Calculated properties

Q: What does the relaxation of a second structure type (r²SCAN) give for NaNbN2 (space group R-3m)?
A: The calculated functional's gap in the chalcopyrite form is 2.78 eV.